Computed values

crystal  system  functional  remark  result
unsupported 7-cation-layer Hf₀.₅Zr₀.₅O₂ (112) slab cleaved from the tetragonal P42/nmc phase  indexed with a = 3.6 Å, b = 3.6 Å, c = 5.2 Å, alternating Hf/Zr layers, no adsorbates  r2SCAN+rVV10  this method missed its lab check; it may have no barrier to the lower form; only metastable  percent change in the distance between cation planes 1 and 2 with respect to the bulk (counting from the side with the higher vacuum level) -18.1 %; percent change in the distance between cation planes 2 and 3 with respect to the bulk (counting from the side with the higher vacuum level) 14.3 %; percent change in the distance between cation planes 3 and 4 with respect to the bulk (counting from the side with the higher vacuum level) 0.3 %; percent change in the distance between cation planes 4 and 5 with respect to the bulk (counting from the side with the higher vacuum level) -4.3 %; percent change in the distance between cation planes 5 and 6 with respect to the bulk (counting from the side with the higher vacuum level) 15.4 %; percent change in the distance between cation planes 6 and 7 with respect to the bulk (counting from the side with the higher vacuum level) -18.8 %
free-standing (1̄11) slab of monoclinic (P21/c) ZrO₂ with 5 cation layers  ε_xx = ε_yy = -3%, clean slab  r2SCAN+rVV10  this method missed its lab check  (d_1,2 − d_bulk)/d_bulk for cation planes numbered from the surface (mean over both sides of the slab) 1.5 %; (d_2,3 − d_bulk)/d_bulk for cation planes numbered from the surface (mean over both sides of the slab) 1.7 %
freestanding polar orthorhombic (Pmn2_1) HfO₂ (011) slab with 5 cation layers  indexed on a 3.4 × 5.1 × 3.8 Å cell, with 2 × (O replaced by 2 F) on each face per 43 Å² cell, faces named by its polarization as cut  r2SCAN+rVV10  not checked against measurements; the film left that phase as it relaxed, and what it became depends on the search  percentage change from bulk in the separation of cation layers 1 and 2 (labelled from the positively polarised face) 1.4 %; percentage change from bulk in the separation of cation layers 2 and 3 (labelled from the positively polarised face) 2.5 %; percentage change from bulk in the separation of cation layers 3 and 4 (labelled from the positively polarised face) 2.5 %; percentage change from bulk in the separation of cation layers 4 and 5 (labelled from the positively polarised face) 1.4 %